Formula; Space group; Method; Remark; Result
Ge3Pb5O8; Imm2, orthorhombic; SevenNet-0 (machine-learned potential); doubtful: it relaxed to a cell whose proportions differ from the given one's by over 8%; atomic volume 21 A^3/atom
Sn2ZrSiO6; Amm2; GGA-PBEsol; -; direction-averaged hole mass m_h (harmonic mean) 0.437 m0